DFT results

koutekite (Cu5As2) (r2SCAN-optimized geometry with lattice parameters c < a < b) was studied in DFT (PBEsol), where its ballistic conductance per area (across the (001) plane) equals 0.544 ×10¹⁵ S/m², its ballistic conductance per area (across the (100) plane) equals 0.598 ×10¹⁵ S/m², its ballistic conductance per area (across the (010) plane) equals 0.578 ×10¹⁵ S/m², its ballistic conductance per area (across the (110) plane) equals 0.589 ×10¹⁵ S/m², its ballistic conductance per area (across the (101) plane) equals 0.570 ×10¹⁵ S/m² and its ballistic conductance per area (across the (011) plane) equals 0.537 ×10¹⁵ S/m².
ScPdGa (space group Pnma) (r2SCAN-optimized geometry with lattice parameters b < a < c) was studied in LAK, where its ballistic conductance per area (across the (001) plane) equals 0.415 ×10¹⁵ S/m², its ballistic conductance per area (across the (100) plane) equals 0.658 ×10¹⁵ S/m², its ballistic conductance per area (across the (010) plane) equals 0.535 ×10¹⁵ S/m², its ballistic conductance per area (across the (110) plane) equals 0.624 ×10¹⁵ S/m², its ballistic conductance per area (across the (101) plane) equals 0.614 ×10¹⁵ S/m² and its ballistic conductance per area (across the (011) plane) equals 0.510 ×10¹⁵ S/m².
L12 ScIr3 was studied in TASK (remark: not checked against measurements), where its ballistic conductance per area (across the (001) plane) equals 1.17 ×10¹⁵ S/m², its ballistic conductance per area (across the (110) plane) equals 1.16 ×10¹⁵ S/m², its ballistic conductance per area (across the (111) plane) equals 1.15 ×10¹⁵ S/m² and its ballistic conductance per area (mean over all planes) equals 1.17 ×10¹⁵ S/m².
Within RPBE, HfRh3 (space group Pm-3m) (remark: not checked against measurements) is found to have a ballistic conductance per area (across the (001) plane) of 0.995 ×10¹⁵ S/m², a ballistic conductance per area (across the (110) plane) of 0.999 ×10¹⁵ S/m², a ballistic conductance per area (across the (111) plane) of 1.02 ×10¹⁵ S/m² and a ballistic conductance per area (mean over all planes) of 1.01 ×10¹⁵ S/m².
Within LAK, hexagonal Laves phase MoBe2 (structure optimized with r2SCAN) is found to have a ballistic conductance per area (across the (0001) plane) of 0.557 ×10¹⁵ S/m², a ballistic conductance per area (across the (10-10) plane) of 0.408 ×10¹⁵ S/m², a ballistic conductance per area (across the (11-20) plane) of 0.420 ×10¹⁵ S/m² and a ballistic conductance per area (across the (10-11) plane) of 0.451 ×10¹⁵ S/m².
Ni3Sn (space group Pmmn) (relaxed using the r2SCAN functional, a the shortest axis and b the longest) was studied in HSE06 hybrid DFT, where its ballistic conductance per area (across the (111) plane) equals 0.763 ×10¹⁵ S/m².
Within LAK, La2Rh7 (space group R-3m) (structure optimized with r2SCAN) is found to have a ballistic conductance per area (across the (0001) plane) of 0.385 ×10¹⁵ S/m², a ballistic conductance per area (across the (10-10) plane) of 0.620 ×10¹⁵ S/m², a ballistic conductance per area (across the (11-20) plane) of 0.636 ×10¹⁵ S/m² and a ballistic conductance per area (across the (10-11) plane) of 0.618 ×10¹⁵ S/m².
Within r²SCAN + SOC, ZrAl3-type Pd3In (space group I4/mmm) (r2SCAN structure) is found to have a ballistic conductance per area (across the (001) plane) of 0.218 ×10¹⁵ S/m², a ballistic conductance per area (across the (100) plane) of 0.252 ×10¹⁵ S/m², a ballistic conductance per area (across the (110) plane) of 0.245 ×10¹⁵ S/m², a ballistic conductance per area (across the (101) plane) of 0.248 ×10¹⁵ S/m² and a ballistic conductance per area (across the (111) plane) of 0.247 ×10¹⁵ S/m².
Within r²SCAN + SOC, Hf2Ni2Sn (space group P4/mbm) (remark: not checked against measurements; the lattice has imaginary phonons at 295 K in one or more functionals) is found to have a ballistic conductance per area (across the (001) plane) of 0.698 ×10¹⁵ S/m², a ballistic conductance per area (across the (100) plane) of 0.247 ×10¹⁵ S/m², a ballistic conductance per area (across the (110) plane) of 0.240 ×10¹⁵ S/m², a ballistic conductance per area (across the (101) plane) of 0.644 ×10¹⁵ S/m², a ballistic conductance per area (across the (111) plane) of 0.603 ×10¹⁵ S/m² and a ballistic conductance per area (mean over all planes) of 0.435 ×10¹⁵ S/m².
Within LAK, CaAg2Ge2 (space group I4/mmm) (remark: not checked against measurements) is found to have a ballistic conductance per area (across the (001) plane) of 0.539 ×10¹⁵ S/m², a ballistic conductance per area (across the (100) plane) of 0.421 ×10¹⁵ S/m², a ballistic conductance per area (across the (110) plane) of 0.441 ×10¹⁵ S/m², a ballistic conductance per area (across the (101) plane) of 0.447 ×10¹⁵ S/m², a ballistic conductance per area (across the (111) plane) of 0.445 ×10¹⁵ S/m² and a ballistic conductance per area (mean over all planes) of 0.473 ×10¹⁵ S/m².
Within HSE06 hybrid DFT, CaAuGa (space group Pnma) (r2SCAN structure, axes b < a < c) is found to have a ballistic conductance per area (across the (111) plane) of 0.415 ×10¹⁵ S/m².
α-ZrSi (space group Pnma) (r2SCAN structure, axes b < c < a) was studied in r²SCAN + SOC, where its ballistic conductance per area (across the (111) plane) equals 0.236 ×10¹⁵ S/m².
Within HSE06 hybrid DFT, B2 LaMg (space group Pm-3m) (r2SCAN structure) is found to have a ballistic conductance per area (across the (001) plane) of 0.397 ×10¹⁵ S/m², a ballistic conductance per area (across the (110) plane) of 0.463 ×10¹⁵ S/m² and a ballistic conductance per area (across the (111) plane) of 0.490 ×10¹⁵ S/m².
B2 AuCd (space group Pm-3m) was studied in r2SCAN meta-GGA (remark: not checked against measurements; the lattice has imaginary phonons at 295 K in one or more functionals), where its ballistic conductance per area (across the (001) plane) equals 0.813 ×10¹⁵ S/m², its ballistic conductance per area (across the (110) plane) equals 0.795 ×10¹⁵ S/m², its ballistic conductance per area (across the (111) plane) equals 0.826 ×10¹⁵ S/m² and its ballistic conductance per area (mean over all planes) equals 0.806 ×10¹⁵ S/m².
Within r²SCAN + SOC, TaRh2 (space group Pnma) (r2SCAN-optimized geometry with lattice parameters b < a < c) is found to have a ballistic conductance per area (across the (001) plane) of 0.330 ×10¹⁵ S/m², a ballistic conductance per area (across the (100) plane) of 0.248 ×10¹⁵ S/m², a ballistic conductance per area (across the (010) plane) of 0.286 ×10¹⁵ S/m², a ballistic conductance per area (across the (110) plane) of 0.272 ×10¹⁵ S/m², a ballistic conductance per area (across the (101) plane) of 0.273 ×10¹⁵ S/m² and a ballistic conductance per area (across the (011) plane) of 0.292 ×10¹⁵ S/m².
Within LAK, MgPd5P (space group P4/mmm) (structure optimized with r2SCAN) is found to have a ballistic conductance per area (across the (001) plane) of 0.454 ×10¹⁵ S/m², a ballistic conductance per area (across the (100) plane) of 0.347 ×10¹⁵ S/m², a ballistic conductance per area (across the (110) plane) of 0.371 ×10¹⁵ S/m², a ballistic conductance per area (across the (101) plane) of 0.413 ×10¹⁵ S/m² and a ballistic conductance per area (across the (111) plane) of 0.410 ×10¹⁵ S/m².